First-principles data

RuIr2Co2 (space group R-3m), (0001) surface, 10.5 Å film
functional: r2SCAN+rVV10
remark: doubtful: it includes the strain energy of another functional's geometry
specific surface energy: 2.24 J/m^2

Nb3WMo8 (001) surface (space group Immm), 14.2 Å thick layer
functional: HSEsol
remark: doubtful: it includes the strain energy of another functional's geometry
specific surface energy: 4.02 J/m^2

TaPtCuZn (110) surface (space group F-43m), 13.0 Å thick layer
functional: AM05
remark: doubtful: it includes the strain energy of another functional's geometry
specific surface energy: 2.39 J/m^2

VO (11-20) surface (space group R-3m), 7.9 Å thick layer
functional: GGA-PBEsol
remark: doubtful
specific surface energy: 1.71 J/m^2

Heusler NbNi2Sn (110) surface, 6.5 Å thick layer
functional: GGA-PBEsol
specific surface energy: 1.65 J/m^2

tetragonal CsSrCl3 (100) surface, 11.6 Å thick layer
functional: BLYP
specific surface energy: 0.24 J/m^2

LiC2HO2 (space group P-1), (010) surface, 9.4 Å film
functional: SCAN
remark: doubtful: it includes the strain energy of another functional's geometry
specific surface energy: 0.33 J/m^2

RhAuGa3 (110) surface (space group C2/m), 13.1 Å thick layer
functional: r²SCAN
remark: doubtful: the cells may differ in a second way, such as a distortion that only some of them made, so their differences needn't come from the stated change
specific surface energy: 0.84 J/m^2